First-principles data

| Formula | Space group | Case | Method | Remark | Result |
|---|---|---|---|---|---|
| Sc<sub>4</sub>Ir<sub>7</sub>Si<sub>6</sub> | Im-3m | r2SCAN-relaxed structure | HSE06 + Boltzmann transport with a constant mean free path | the same calculation in r2SCAN missed its lab check; the mean Hall coefficient's sign depends on the scattering that is assumed | ordinary R<sub>H</sub> (295 K, B → 0) -0.902 ×10⁻¹⁰ m³/C |
| La<sub>2</sub>Rh<sub>3</sub>Si<sub>5</sub> | Ibam | r2SCAN cell and atomic positions, with b > a > c | LAK + Boltzmann transport with a constant mean free path | the same calculation in r2SCAN missed its lab check | ordinary low-field Hall coefficient R<sub>H</sub> for B ∥ a at 295 K (negative for electrons) -3.88 ×10⁻¹⁰ m³/C; weak-field ordinary Hall coefficient at 295 K with the magnetic field along the b axis -4.04 ×10⁻¹⁰ m³/C; ordinary Hall coefficient R<sub>0</sub> in the low-field limit (T = 295 K, H ∥ c, negative for electrons) -5.44 ×10⁻¹⁰ m³/C; low-field ordinary Hall constant at 295 K, averaged over field directions (positive if hole-like) -4.45 ×10⁻¹⁰ m³/C |
| KZrS2 | R-3m | r2SCAN structure | PBEsol + Boltzmann transport with a constant relaxation time | the same calculation in r2SCAN missed its lab check on Hall coefficients for a constant mean free path; the lattice has imaginary phonons at 295 K in one or more functionals; so anisotropic that a polycrystal's value can lie far from the mean | ordinary low-field Hall coefficient R<sub>H</sub> for B ∥ a at 295 K (negative for electrons) -3.90 ×10⁻¹⁰ m³/C; ordinary Hall coefficient R<sub>0</sub> in the low-field limit (T = 295 K, H ∥ c, negative for electrons) -2.92 ×10⁻¹⁰ m³/C; low-field ordinary Hall constant at 295 K, averaged over field directions (positive if hole-like) -3.57 ×10⁻¹⁰ m³/C |
| Pt<sub>5</sub>Al<sub>3</sub> | Pbam | r2SCAN cell and atomic positions, with b > a > c | PBEsol + Boltzmann transport with a constant mean free path | the same calculation in r2SCAN missed its lab check | ordinary low-field Hall coefficient R<sub>H</sub> for B ∥ a at 295 K (negative for electrons) -8.52 ×10⁻¹⁰ m³/C; weak-field ordinary Hall coefficient at 295 K with the magnetic field along the b axis -4.98 ×10⁻¹⁰ m³/C; ordinary Hall coefficient R<sub>0</sub> in the low-field limit (T = 295 K, H ∥ c, negative for electrons) -3.31 ×10⁻¹⁰ m³/C; low-field ordinary Hall constant at 295 K, averaged over field directions (positive if hole-like) -5.60 ×10⁻¹⁰ m³/C |
| La<sub>3</sub>Ni<sub>2</sub>B<sub>2</sub>N<sub>3</sub> | I4/mmm | r2SCAN-relaxed structure | HSE06 + Boltzmann transport with a constant mean free path | the same calculation in r2SCAN missed its lab check; so anisotropic that a polycrystal's value can lie far from the mean | ordinary low-field Hall coefficient R<sub>H</sub> for B ∥ a at 295 K (negative for electrons) -4.12 ×10⁻¹⁰ m³/C; ordinary Hall coefficient R<sub>0</sub> in the low-field limit (T = 295 K, H ∥ c, negative for electrons) -1.42 ×10⁻¹⁰ m³/C; low-field ordinary Hall constant at 295 K, averaged over field directions (positive if hole-like) -3.22 ×10⁻¹⁰ m³/C |
| CaAu<sub>5</sub> | F-43m | r2SCAN-relaxed structure | HSE06 + Boltzmann transport with a constant mean free path | the same calculation in r2SCAN missed its lab check | ordinary R<sub>H</sub> (295 K, B → 0) -1.25 ×10⁻¹⁰ m³/C |
| Cu3Ti-type Cu<sub>3</sub>Sn | - | crystal structure from r2SCAN, cell edges a, c, b in order of increasing length | r2SCAN + spin-orbit coupling + Boltzmann transport with a constant mean free path | the same calculation in r2SCAN missed its lab check | ordinary low-field Hall coefficient R<sub>H</sub> for B ∥ a at 295 K (negative for electrons) 1.08 ×10⁻¹⁰ m³/C; weak-field ordinary Hall coefficient at 295 K with the magnetic field along the b axis 1.11 ×10⁻¹⁰ m³/C; ordinary Hall coefficient R<sub>0</sub> in the low-field limit (T = 295 K, H ∥ c, negative for electrons) 1.68 ×10⁻¹⁰ m³/C; low-field ordinary Hall constant at 295 K, averaged over field directions (positive if hole-like) 1.29 ×10⁻¹⁰ m³/C |
| I | Immm | r2SCAN structure, axes a < b < c | HSE06 + Boltzmann transport with a constant relaxation time | the same calculation in r2SCAN missed its lab check on Hall coefficients for a constant mean free path; without dispersion, so weakly bound layers or chains may lie too far apart; the lattice has imaginary phonons at 295 K in one or more functionals; a component's sign depends on the scattering that is assumed; so anisotropic that a polycrystal's value can lie far from the mean; numerically unsure, as it hardly conducts in one direction | ordinary low-field Hall coefficient R<sub>H</sub> for B ∥ a at 295 K (negative for electrons) 8.42 ×10⁻¹⁰ m³/C; weak-field ordinary Hall coefficient at 295 K with the magnetic field along the b axis -0.378 ×10⁻¹⁰ m³/C; ordinary Hall coefficient R<sub>0</sub> in the low-field limit (T = 295 K, H ∥ c, negative for electrons) 0.848 ×10⁻¹⁰ m³/C; low-field ordinary Hall constant at 295 K, averaged over field directions (positive if hole-like) 2.96 ×10⁻¹⁰ m³/C |